Calculated properties

Compound & Symmetry & System & Theory & Remark & Result \\
\hline
gaseous Mo(NtBu)(NH2) & - & name: amido(tert-butylimido)molybdenum & CCSD(T)//ωB97X-D3(BJ) & not checked against measurements & vertical ionization potential 7.37 eV; IE_ad 6.59 eV; vertical first electron affinity 0.77 eV; AEA 0.90 eV; vertical electron detachment energy of the anion 0.86 eV \\
conversion of adsorbed Mo((CH₃)₃CN)2(N(CH₃)₂)2 into Mo(CH₃C(CH₂)(CH₃)N)((CH₃)₃CN)(N(CH₃)₂)2* plus adsorbed H on Mo(321), NH precoverage 9.0 nm⁻² & - & supercell area of 1.67 nm² & harmonic transition-state theory on rev-vdW-DF2 & this method missed its lab check on clean surfaces' barriers; the layer rearranges into a higher form than its reference, and a lower one may exist; it may split as it lands; the barrier may be far too high, as the path may not begin at the reactant's lowest pose; the search may have missed a lower arrangement of the layer; may be too fast, as any rise to the separated fragments isn't counted & 200 °C forward rate constant, log10(k/s⁻¹) -5.9; 300 °C forward rate constant, log10(k/s⁻¹) -2.1; 400 °C forward rate constant, log10(k/s⁻¹) 0.5 \\
Al₆Re & #63 & 0.2 at.% Al-rich & r2SCAN + dilute-defect thermodynamics & this method missed its lab check on diffusion in compounds; a lower path may exist & total effective diffusion barrier (formation + migration) for Re_i along [100] at 300 °C 5.06 eV \\
initially bare Ge(100), with buckled dimers (p(2×2)), then modified (added Cl: 6.3 per nm²) & - & recoil ejection of GeCl from the surface, kick along the outward normal to the group GeCl as a whole, which has 3 Ge-Ge bonds to the surface and whose Ge lies 2.03 Å below the highest atom, 1.28 nm² cell at 0 K & r2SCAN & Bader's method divides the host's own bonds unreliably & initial Bader charge of the Ge recoil atom 0.48 e; avg. Bader charge (bonded Ge neighbors, pre-kick) 0.15 e \\
H transport along the Σ5 (001) twist grain boundary in fcc Rh & - & - & r2SCAN & this method missed its lab check & excess energy of H on a substitutional site over the most favorable H configuration there 1.00 eV; energy of the H interstitial relative to the lowest-energy H configuration there 0.00 eV \\
amorphous In-Ga-Zn-O (In:Ga:Zn = 1:4:1) & - & In atom (bonded to 5 O; to 6 O without the defect; 2.33 Å from the defect) at an O vacancy (charge 0; the missing O was bonded to 1 In, 2 Ga and 1 Zn; nearest metals Ga at 1.5 Å, Zn at 1.7 Å, Ga at 2.3 Å, In at 2.3 Å and Ga at 3.5 Å) & r2SCAN & such values missed their lab check, which had only other elements; a learned potential made the glass & C_Q(¹¹⁵In) 127 MHz; asymmetry parameter of the nuclear quadrupole interaction 0.30 \\
H-doped cubic SrTiO₃ (Pm-3m) with 4.17% of the O sites substituted (2.1×10²¹ cm⁻³) & - & neutral dopants on a regular lattice, r2SCAN cell of the dopant-free crystal & r2SCAN & not checked against measurements & mean normal strain (ε_xx + ε_yy + ε_zz)/3 on freeing the cell 0.057 %; dopant-induced linear strain normalized to dopant density 0.27 Å3; theoretical shift in band-gap energy when only the dopants' lattice strain is included -0.004 eV \\
Be and Zr co-doped wurtzite GaN (25% and 25% of cation sites, respectively) & - & zero external stress, random alloy modelled by one Ga₂₄Be₁₂Zr₁₂N₄₈ SQS, no domain walls & r2SCAN+rVV10 & - & piezoelectric tensor component e33 at fixed internal coordinates -0.78 C/m2; piezoelectric tensor component e33, internal-displacement contribution 2.48 C/m2; clamped-ion C33 401 GPa \\
amorphous In-Ga-Zn oxide (In:Ga:Zn = 1:2:1) & - & In atom (bonded to 5 O; to 6 O without the defect; 2.24 Å from the defect) at an O vacancy holding one H (charge +1; as H on metal; the missing O was bonded to 2 In, 1 Ga and 1 Zn; nearest metals Zn at 2.0 Å, In at 2.2 Å, In at 2.3 Å, Ga at 2.5 Å and In at 3.3 Å) & HSE06 on r2SCAN geometries & such values missed their lab check, which had only other elements; a learned potential made the glass & C_Q(¹¹⁵In) 289 MHz \\
CHCNH adsorbate on Al/Cu-terminated θ-phase CuAl₂(101) & - & - & rev-vdW-DF2 & - & internal C-N bond length of the adsorbate 1.41 Å; internal N-H bond length of the adsorbate 1.03 Å \\
non-crystalline ZrO₂ layer over a non-crystalline Al₂O₃ underlayer & - & O atom (bonded to 3 Zr at 2.00 to 2.10 Å; 2.5 Å from the defect's centre; 1.5 Å into the amorphous ZrO2 from the interface) at an O vacancy (charge 0; 1.9 Å into the amorphous ZrO2 from the interface) in a stack & r2SCAN ΔSCF on HSE06 geometries & atoms' shifts narrowly missed their lab check; one small model of the interface & defect-induced shift in the O 1s binding energy of the same atom -0.07 eV \\
clean AlN(101̄0) surface & - & surface Al atom (bonded to 3 N, and to F of the adsorbate; 0.2 Å above the adsorbate-free surface's top heavy atom) beside reacted MoF6 (split into F4Mo (on Al and N) and 2 × F (on Al)), areal coverage of 1.08 per square nanometer & HSE06 ΔSCF on r2SCAN+rVV10 geometries & its lab check passed, but had no case like this; its calibration, in a metal, may not carry over; other products may be lower & BE(Al 2p3/2) relative to E_vac of the surface prior to adsorption (single-line experimental calibration) 77.23 eV \\
the reaction Ru(acac)3* → Ru(CH3C(O)CHC(CH2)O)(acac)2* + H* on Ru(0001) precovered with 15.7 Zn per nm² & - & 1.59 nm² cell, acac: acetylacetonate & optB88-vdW//rev-vdW-DF2 & the same calculation in rev-vdW-DF2 missed its lab check on clean surfaces' barriers & E_a from the adsorbed reactant 1.43 eV; apparent activation barrier, referenced to the gas-phase reactant 0.67 eV \\
[ScCl₂(H₂O)₅]⁺ = [ScCl₂(OH)(H₂O)₃] + H₂O + H⁺ (aqueous) & - & - & ωB97M-V/SMD//B3LYP-D4 with no outer waters and a literature proton hydration energy & this method missed its lab check; the method's mean absolute error on like measurements is 4.1 log units & acid ionization constant (pK_a) at 25 °C -1.1; standard reaction Gibbs energy at 25 °C -6.1 kJ/mol \\
beta-Si₃N₄ & - & Rh_Si defect, charge -2, spin 3/2, about Cs symmetry, nucleus: N with 3 Si at 1.74 to 1.76 Å, 2.95 Å from the atom with the most spin & PBEsol on HSE06 geometries & - & a_iso(¹⁴N) 3.94 MHz; ¹⁴N dipolar HFCC A_dip (A∥ = A_iso + 2A_dip) 0.85 MHz; ¹⁴N quadrupole coupling constant e²qQ/h -2.11 MHz; atomic spin population (Voronoi partitioning) 0.053 electrons \\
a shorted capacitor of tetragonal (P4mm) PbZr0.5Ti0.5O3 (001) between Ir-ended IrAl(001) electrodes & - & 17 cation planes thick, ending in PbO, ordered alloy, CsCl-type IrAl strained to fit the film, abrupt single-domain model & r2SCAN+rVV10 & not checked against measurements; the electrode is strained by up to 5.7% & P_⊥(mid-film)/P_⊥(bulk) 102 % \\
Al diffusion along the symmetrical [11̄0] tilt boundary (Σ = 3, (111) boundary plane) in face-centred cubic Ir & - & - & RPBE & the same calculation in r2SCAN missed its lab check & solute segregation energy from the preferred site in bulk iridium (negative for binding) -0.14 eV \\
HfO₂ & #29 & Mg_Hf–Ta_Hf center, charge 0, spin 1/2, about C1 symmetry, nucleus: O with 3 Hf at 2.01 to 2.22 Å, 2.58 Å from the atom with the most spin & HSE06 & this charge is never the stable one; the electron may be partly the host's own & integrated p spin density inside the atomic PAW sphere 0.061 electrons \\
GaAs & - & Si_Ga–V_Ga center, charge -1, spin 1/2, about C1 symmetry, nucleus: As with 4 Ga at 2.45 to 2.48 Å, 4.08 Å from the atom with the most spin & DD-PBE0 on HSE06 geometries & the isotropic part lacks core polarization & Fermi contact hyperfine constant of ⁷⁵As 14.1 MHz; ⁷⁵As anisotropic hyperfine constant b (A∥ = a + 2b) 16.4 MHz \\
Al & #225 & Br trapped at a vacancy, bromine uptake from gaseous Br₂ at a site bordered by 12 Al, counting the cost of creating the vacancy & r2SCAN & not checked against measurements & solution energy without ZPE correction 2.23 eV; zero-point-corrected energy of solution ΔE_sol 2.23 eV \\
ZnInGaO₄ & #160 & Cr_Ga defect, ordered cell, q = +1, 2 unpaired spins, no phonon-electron scattering, n_def = 1e20 cm⁻³, 300 K, BTE-RTA & HSE06 (partly with r2SCAN force constants) + T-matrix and Boltzmann transport & the same calculation in r2SCAN missed its lab check on dopants that give free carriers; the defect's scattering is probably a little low; leaves out scattering by the defect's spin or reorientation; the real, disordered material conducts heat much less well & MFP at the 50% point of the phonon thermal conductivity accumulation function 160 nm \\
amorphous In-Ga-Zn-O (In:Ga:Zn = 5:1:3) & - & In atom (bonded to 5 O at 2.06 to 2.25 Å), undefected host, quenched structure no. 6 & r2SCAN & such values missed their lab check, which had only other elements; a learned potential made the glass & C_Q(¹¹⁵In) -139 MHz; asymmetry parameter of the nuclear quadrupole interaction 0.53 \\
ZrSi₂ & #63 & off-center F on Si's site, Wyckoff 4c site of Si, shortest interatomic distance 2.60 Å (to Si) & r2SCAN & another form may be the real one & defect relaxation volume (216-site supercell) 4.7 Å3 \\
an O vacancy holding one H in amorphous In-Sn-Zn oxide (In:Sn:Zn = 1:1:1) & - & Fermi level at the conduction band minimum, against ½O2 and ½H2 & HSE06 & a learned potential made the glass; not checked against measurements; some of its traps are shallow in r2SCAN, and may ionise in a larger cell; at some sites another trap is over 1 eV lower & standard deviation of the site-dependent formation energy for the charge state q = -1 0.85 eV \\
CaO & #225 & under (111)[112̄] shear, all other stress components relaxed & r2SCAN & this method missed its lab check; in r2SCAN an instability sets in before the peak & theoretical strength in shear τ_th (first local maximum of the Cauchy stress) 22.3 GPa; ideal-strength-to-shear-modulus ratio 0.267 \\
bilayer of WSSe (S-W-Se from the bottom) on WSSe (Se-W-S from the bottom) sliding from AbA BcB to AbA CaC stacking & - & compressive normal stress of 1 GPa across the layers, letters run bottom to top, capital letters denote anions & HSE06-D3(BJ) on r2SCAN+rVV10 geometries & not checked against measurements & change in the electrostatic potential jump, upper minus lower vacuum 147.4 mV; out-of-plane 2D switchable polarisation (magnitude of ΔP_z/2) 0.653 pC/m \\
Ti & P63/mmc & triangular 10-atom Ti island on the (0001) surface, unreconstructed, one layer high on the crystal's own sites, 6×6 cell, bounded by B steps (triangular microfacets) & PBEsol & - & energy released on atomic relaxation 1.53 eV; average nearest-neighbor distance within the island 2.915 Å; avg. height w.r.t. the clean terrace level 2.12 Å \\
HfN & Fm-3m & Sc on Hf's site & PBEsol on r2SCAN geometries & not checked against measurements & Sc impurity formation energy, referenced to bulk Sc and bulk Hf -0.84 eV \\
ZrC & #225 & Mo_Zr defect, Δμ_i ≤ 0 and vacancy E_f ≥ 0 as the only bounds on the rich limits, no limits from other compounds & PBEsol on r2SCAN geometries & not checked against measurements & heat of solution of bulk molybdenum at the Zr-rich limit 0.95 eV; heat of solution of bulk molybdenum at the C-rich limit -0.02 eV \\
SiH₃SiH₂SiH₂ adsorbed on (112)-oriented, Si-terminated tetragonal WSi₂ after prior adsorption of 14.5 F atoms/nm² & - & supercell area of 1.24 nm² & rev-vdW-DF2 & the surface itself rearranges; the layer rearranges into a higher form than its reference, and a lower one may exist; the layer has a lower arrangement that the search missed; may include a further rebuilding of the surface & shortest Si-Si bond length at the adsorbate/surface interface 2.35 Å; maximum Si–H bond distance in the adsorbate 1.50 Å; intramolecular Si–Si bond length of the adsorbed species 2.35 Å \\
bare InP(110) & - & O atom (bonded to Ru, and to In of the surface; one of 2 alike) of intact adsorbed RuO4, coverage 0.68 per nm² & r2SCAN ΔSCF on r2SCAN+rVV10 geometries & not checked against measurements; partly dissociated, with a bond stretched by over 18%; at best metastable, as a reacted form is lower; less sure, as electrons probably drifted into a level that the hole pulls down & O 1s BE shift (reference: O attached to Ru in RuO₄ vapor) -4.41 eV; final-state contribution to the O 1s core-level shift relative to O bonded to Ru in gas-phase RuO₄ -2.62 eV \\
α-quartz SiO₂(0001) with 9.7 geminal SiOH/nm² & - & band of the umbrella of CH3 bonded to Si (3 modes per cell) at the reacting site after the step O-H* + SiMe3(NMe2) → O-SiMe3* + HNMe2, 1.4 nm² surface cell & r2SCAN+rVV10 & not checked against measurements; the product may have lower forms & I_IR per cell (E ⊥ surface) 17 km/mol \\